First-principles data

HSE06 hybrid DFT predicts that a Li-for-Zn substitution next to the In vacancy in InGaZnO<sub>4</sub> (P2/m) (an ordered alloy) (remark: Li_Zn–v_In(+1) can rearrange into a lower defect; the host may rearrange around Li_Zn–v_In(+1); a lower state of Li_Zn–v_In(+1) may be missing; Li_Zn–v_In can rearrange into a lower defect; shallow levels aren't counted) has a highest stable charge of 1 e.

r2SCAN meta-GGA gives a dilute B-for-Ge substitution in YNi<sub>2</sub>Ge<sub>2</sub> (I4/mmm) a heat of solution at saturation of 0.49 eV and a change of volume of -11.0 Å³ per solute atom.

r2SCAN+rVV10 with HSE06 band edges predicts that a Li-for-Hg substitution in MgHgZn<sub>2</sub>Se<sub>4</sub> (I-42m) (remark: further charges may be stable) has a zero phonon line (electron capture at charge 0) of 1.75 eV.

r2SCAN+rVV10 predicts that the (101) surface plane of stannite Cu<sub>2</sub>HgGeTe<sub>4</sub> (a half layer of Hg termination above Te) has a surface energy of 0.50 J/m2.

r2SCAN meta-GGA gives the (001) surface of CaTiN2 (Pmmn) (ending in Ca over N, from the bulk band edges) an electron affinity of 2.04 eV.

r2SCAN meta-GGA gives the (001) surface plane of orthorhombic CsReO<sub>4</sub> (O termination above O and Re, from the bulk band edges) an electron affinity of 3.15 eV.

HSE06 hybrid DFT gives the (001) surface plane of La<sub>3</sub>FeO<sub>7</sub> (Cmcm) (a half layer of LaFe termination above 2 O, from the bulk band edges) an electron affinity of 5.95 eV.

r2SCAN meta-GGA predicts that the (001) surface of ErCd3 (Cmcm) (ending in ErCd3 over ErCd3) has a work function of 3.88 eV.

r2SCAN with HSE06 band edges gives H at an interstitial site in NbRhGe (F-43m) (in the growth that favours it most) a formation energy with Fermi level in mid gap of 1.28 eV.

r2SCAN+rVV10 gives ScAt<sub>3</sub> (C2/m) (remark: One compound that might be among its lowest competing phases, Sc12At25 (structure by analogy, space group P-1, with 74 atoms in its primitive cell), went uncalculated, so the energy above the hull may be too low) an energy above hull of 0.0 meV/atom.

r2SCAN+rVV10 predicts that a random alloy of Bi<sub>8</sub>Te<sub>4.5</sub>Se<sub>4.5</sub> (R-3m) has a mean nearest neighbour distances (Bi–Te) of 3.13 Å and a mean nearest neighbour distances (Bi–Se) of 3.01 Å.

r2SCAN+rVV10 gives Bi<sub>3</sub>SbTe<sub>6</sub> (P2<sub>1</sub>/m) a layer ionisation energy of 4.78 eV, a layer electron affinity of 4.27 eV, a layer thickness between outermost nuclei of 11.73 Å, a layer spacing in the crystal of 12.31 Å and a shortest contact between layers of 3.48 Å.

r2SCAN meta-GGA gives the (001) surface plane of Sr<sub>2</sub>LaSbO<sub>6</sub> (P2<sub>1</sub>/c) (O termination above 2 Sr, O, 2 O, LaSb, 2 O, O, 2 Sr, O and O, from the bulk band edges) an electron affinity of -0.05 eV.

r2SCAN with HSE06 band edges predicts that antisite Li on the Be sublattice in LiBeN (P2<sub>1</sub>/c) (in the growth that favours it most) has a formation energy with Fermi level in mid gap of 0.98 eV.

r2SCAN meta-GGA gives the (110) surface plane of SnO(SO<sub>4</sub>) (C2/c) (O termination above OS) a filled surface states above valence top of 0.59 eV and a tensile surface stress averaged over directions of 0.7 N/m.

r2SCAN with HSE06 band edges gives the Mg self-interstitial in MgCdO<sub>2</sub> (R3m) (in the growth that favours it most) (remark: further charges may be stable) a formation energy with Fermi level at valence band top (charge +2) of -1.61 eV, a formation energy with Fermi level at valence band top (charge +1) of 0.32 eV and a formation energy with Fermi level at valence band top (charge 0) of 2.44 eV.

r2SCAN+rVV10 gives the (110) surface plane of rock-salt BaSe (Fm-3m) (BaSe termination above BaSe, from the bulk band edges) an electron affinity of 2.29 eV. In the lab, BaSe (cubic, Fm-3m) shows an electron affinity of 0.95 eV (298 K).

r2SCAN+rVV10 gives NiZrSnS<sub>3</sub> (P2<sub>1</sub>/m) an exfoliation energy of 26.4 meV/Å², an exfoliation energy of 81 meV/atom and a layer ionisation energy of 4.75 eV.

r2SCAN+rVV10 with HSE06 band edges predicts that the Sb self-interstitial in wurtzite GaSb has a zero phonon line (electron capture at charge +1) of 0.51 eV, a relaxation energy (electron capture at charge +1) of 0.12 eV, a mean phonon energy (electron capture at charge +1) of 15 meV, a lower bound on the Huang Rhys factor (electron capture at charge +1) of 7.8, a classical barrier to nonradiative capture (electron capture at charge +1) of 0.33 eV and an emission peak if radiative (electron capture at charge +1) of 0.39 eV.

r2SCAN meta-GGA predicts that the (210) surface plane of SnS<sub>2</sub> (Fd-3m) (0.5 S (out of SnS<sub>2</sub>) termination above SnS<sub>1.5</sub> (out of SnS<sub>2</sub>) and SnS<sub>2</sub>) has a filled surface states above valence top of 0.50 eV and a tensile surface stress averaged over directions of -0.2 N/m.

r2SCAN meta-GGA gives the (10-12) surface of AgScSe2 (P-3m1) (ending in Se over AgSc, from the bulk band edges) an ionization energy of 5.46 eV.

r2SCAN+U gives the (010) surface plane of Rb<sub>2</sub>LiVCl<sub>6</sub> (C2/m) (2 Cl termination above Rb<sub>2</sub>LiVCl<sub>2</sub>, from the bulk band edges) an electron affinity of 5.29 eV.

r2SCAN with HSE06 band edges predicts that O vacancy in Bi7Ta3O18 (P1) (site 1a at 0.32 0.47 0.93) (remark: further charges may be stable) has a zero phonon line (hole capture at charge 0) of 2.45 eV, a relaxation energy (hole capture at charge 0) of 0.67 eV, a mean phonon energy (hole capture at charge 0) of 46 meV, a lower bound on the Huang Rhys factor (hole capture at charge 0) of 14.6, a classical barrier to nonradiative capture (hole capture at charge 0) of 1.18 eV and an emission peak if radiative (hole capture at charge 0) of 1.78 eV.

r2SCAN meta-GGA predicts that the (11-21) surface plane of ScRuP (P-62m) (2 P termination above 2 Sc and, on the other side, RuP termination above Sc) has a mean surface energy of 1.72 J/m² and a mean tensile surface stress averaged over directions of 1.4 N/m.

r2SCAN+rVV10 gives a self-trapped hole in HgZn<sub>3</sub>Te<sub>4</sub> (Pmn2<sub>1</sub>) (remark: no self-trapped carrier was found) a trapping energy of 0.00 eV.

HSE06 hybrid DFT gives Cl on O's site in Ca2(Se2O5)(SeO3) (P-1) (site 2i at 0.25 0.07 0.96) a transition level above valence band (+1/0) of 2.42 eV, a transition level below conduction band (+1/0) of 2.51 eV, a transition level above valence band (0/-1) of 3.02 eV and a transition level below conduction band (0/-1) of 1.90 eV.

r2SCAN+rVV10 with HSE06 band edges gives the In vacancy in In<sub>3</sub>AlAs<sub>4</sub> (P-43m) a unpaired electrons (charge +3) of 0.00, a unpaired electrons (charge +1) of 0.00, a unpaired electrons (charge -2) of 1 and a unpaired electrons (charge -3) of 0.00.

r2SCAN meta-GGA predicts that the (001) surface plane of La<sub>2</sub>Cu<sub>2</sub>O<sub>5</sub> (C2/c) (Cu termination above CuO<sub>2</sub>) has an outer atoms move out from slab middle (Cu) of -0.26 Å.

r2SCAN with HSE06 band edges gives a Si-for-P substitution in CaAgP (P-62m) (site 1a at 0 0 0, in the growth that favours it most) a formation energy with Fermi level in mid gap of 0.57 eV.

r2SCAN with HSE06 band edges predicts that the Y vacancy in Y<sub>6</sub>MoO<sub>12</sub> (R-3) (in the growth that favours it most) (remark: further charges may be stable) has a formation energy with Fermi level at valence band top (charge +1) of 3.72 eV, a formation energy with Fermi level at valence band top (charge 0) of 5.56 eV, a formation energy with Fermi level at valence band top (charge -1) of 7.00 eV, a formation energy with Fermi level at valence band top (charge -2) of 8.45 eV and a formation energy with Fermi level at valence band top (charge -3) of 10.14 eV.

r2SCAN meta-GGA predicts that the (021) surface plane of Ir<sub>2</sub>Zn<sub>2</sub>B (Cmcm) (Zn termination above Zn and Zn and, on the other side, Zn termination above Zn and IrZn) has a mean surface energy of 1.64 J/m² and a mean tensile surface stress averaged over directions of 2.3 N/m.

r2SCAN meta-GGA gives the (001) surface plane of AgHgPS<sub>4</sub> (Pc) (a half layer of Hg termination above S) a mean surface energy of 0.31 J/m² and a mean tensile surface stress averaged over directions of 0.1 N/m.